Calculated properties

Within r2SCAN with semicore states, an O atom (bonded to 2 Ga and 1 Zn at 1.83 to 1.91 Å) in amorphous InGaZnO4 (defect-free, quenched sample 6) (remark: such values missed their lab check; a learned potential made the glass) is found to have a nuclear quadrupole coupling constant C_Q of ¹⁷O of 5.39 MHz.
Within r2SCAN+rVV10, a free-standing (001) film of 8 cation layers cut from polar orthorhombic (Pca21) Hf0.5Zr0.5O2 (polar axis c, Hf and Zr in alternate planes, with 2 × (O replaced by 2 F) on each face per 26 Å² cell, faces named by its polarization as cut) (remark: not checked against measurements) is found to have a bulk energy of the parent phase with respect to monoclinic P21/c bulk of 39.3 meV per cation.
Cu on W's site in amorphous W2N (mean over sites) was studied in DFT-r2SCAN (remark: not checked against measurements; a learned potential made the glass; sites were chosen for an easy hop of the host's atom), where its binding energy to a neighboring W vacancy (positive = attractive) equals -0.15 eV.
Within RPBE//rev-vdW-DF2, the reaction Ru(chd)(CO)3* → Ru(CO)3* + chd* on Ru(10-11) (chd: 1,3-cyclohexadiene) (remark: the saddle has no imaginary mode on a rigid slab; the barrier may be too low, as DFT didn't follow the whole path; an earlier saddle may be higher) is found to have an Ea from the adsorbed reactant of 0.16 eV and a transition-state energy referenced to the vapour-phase reactant of -1.41 eV.
Within r2SCAN on r2SCAN+rVV10 geometries, an O atom (in Cl4HOSi2; bonded to H and Si; accepting an H bond from O, donating an H bond to O) of the adsorbed product of the step O-Si(SiCl3)Cl2* + H2O → O-Si(SiCl3)Cl(OH)* + HCl (earlier: Si2Cl6 binds at O-H and loses Cl as HCl; SiCl3 = trichlorosilyl) on low-cristobalite SiO2 (101) facet terminated by single silanols at 4.9/nm² (adsorbate coverage of 0.61 per nm²) (remark: the product may have lower forms) is found to have a ground-state partial charge on O from Bader analysis of -1.51 e, a Bader charge on core-ionised O, counting the hole's positive charge of -1.06 e and a change in adsorbate Bader electron population from the ground state to the core-hole state (overestimates electron transfer) of 0.14.
Within r2SCAN+rVV10, monoclinic (P21/c) HfO2 with Gd on 12.5% of the cation sites, Ce on 6.25% of the cation sites and compensating vacancies on 3.12% of the O sites (stress-free, one quasi-random Hf26Gd4Ce2O62 cell) is found to have an effective CN of Gd of 6.6, a mean interatomic distance from Gd to its bonded neighbors of 2.306 Å, an effective CN of Hf of 6.5, a mean interatomic distance from Hf to its bonded neighbors of 2.122 Å, an effective CN of Ce of 6.6 and a mean interatomic distance from Ce to its bonded neighbors of 2.270 Å.
wurtzite GaN with Sc on 50% of the cation sites, with the dopants confined to every second basal plane (stress-free, Ga24Sc24N48 cell, single domain) was studied in DFT (LDA) (remark: not checked against measurements), where its elastic stiffness constant C11 equals 274 GPa, its elastic stiffness constant C12 equals 130 GPa, its elastic stiffness constant C13 equals 129 GPa, its elastic stiffness constant C33 equals 200 GPa and its elastic stiffness constant C44 equals 56 GPa.
Au on Si's site in β-Si3N4 (P63/m) (net spin 1 μB at charge -2 and 0 μB at charge -3) was studied in HISS (remark: such values missed their lab check), where its relaxation energy in charge state -2, from the equilibrium geometry of charge state -3 equals 1.08 eV, its dimensionless Huang–Rhys coupling constant S for the defect relaxing in charge state -2 from its charge -3 geometry equals 59, its effective harmonic phonon energy of the q = -2 potential energy curve in the -2/-3 configuration coordinate diagram equals 15 meV, its relaxation energy in charge state -3, from the equilibrium geometry of charge state -2 equals 0.84 eV, its dimensionless Huang–Rhys coupling constant S for the defect relaxing in charge state -3 from its charge -2 geometry equals 50 and its effective harmonic phonon energy of the q = -3 potential energy curve in the -2/-3 configuration coordinate diagram equals 13 meV.
Within DFT-r2SCAN, an extra Zn atom in amorphous SiOₓ with x = 1.75 (q = 0 e, averaged over the simulation cells) (remark: the glass is a bond-switching model) is found to have a N↑ − N↓ in the initial state of migration of 0 Bohr magnetons, a first-neighbor distance of Zn at the starting point of the migration path of 3.53 Å and a host strain energy at the start of the migration path of 0.01 eV.
layered hexagonal Al0.75Sc0.25N alloyed with Ga (8.33% of the cation sublattice), flat layers imposed (εxx = εyy = -3% referred to the wurtzite phase's (0001) plane, one SQS realization, Al32Sc12Ga4N48) was studied in DFT-r2SCAN (remark: not checked against measurements), where its unit-cell parameter a equals 3.130 Å and its c equals 4.782 Å.
the reaction cod* → cyclo[CH2CH2CHCHCH2CHCHCH]* + H* on Rh(211) (cod: 1,5-cyclooctadiene) was studied in optB88-vdW//rev-vdW-DF2 (remark: not checked against measurements), where its ΔrE for separately adsorbed species equals -0.35 eV.
Within DD-PBE0 on HSE06 geometries, the O_i–In_Si complex in diamond cubic silicon (charge 0, spin 1/2, about Cs symmetry, nucleus: Si with 4 Si at 2.35 to 2.36 Å, 5.82 Å from the atom with the most spin) is found to have a site spin magnetisation (Voronoi-cell integration) of 0.045 electrons.
One F atom captured by the Ni monovacancy in NiAl (nickel monoaluminide) (Pm-3m, cubic) (F at a site neighboring 2 Al) was studied in RPBE on rescaled r2SCAN geometries (remark: not checked against measurements), where its vacancy trapping energy of interstitial fluorine neglecting zero-point energy (positive when trapping is favorable) equals 1.94 eV and its vacancy trap binding energy for the fluorine interstitial (attraction positive, r2SCAN ZPVE included) equals 1.96 eV.
Within HSE06 on r2SCAN geometries, an O atom (bonded to 1 Ga and 3 Zn at 1.88 to 2.19 Å) in a-In–Ga–Zn–O with cation ratio In:Ga:Zn = 1:3:6 (undefected host, quenched structure no. 3) (remark: such values missed their lab check; a learned potential made the glass) is found to have a nuclear quadrupole coupling constant C_Q of ¹⁷O of 2.64 MHz.
Sn_6/W2N(001), tetragonal β-Mo2N prototype, unterminated (before reaction with the surface) was studied in DFT-PBEsol (remark: the same calculation in r2SCAN+rVV10 missed its lab check; the surface is metastable, as it has a lower form), where its energy of the heaped or upright form less the flat-lying form equals 0.02 eV.
Within DFT (LDA), ferroelectric orthorhombic (Pca2_1) ZrO2 with 3.12% uncompensated oxygen vacancies (per O site) (film orientation: (001), biaxial strain: +2%, cell: Zr32O62, single domain, long axis: 1, polarization direction (fluorite reference): 3) (remark: not checked against measurements) is found to have a stress-form piezoelectric constant (e33) of -2.73 C/m2, a stress-form piezoelectric constant (e31) of -1.90 C/m2, a stress-form piezoelectric constant (e32) of -1.84 C/m2, a stress-form piezoelectric constant (e15) of -0.39 C/m2 and a stress-form piezoelectric constant (e24) of 0.60 C/m2.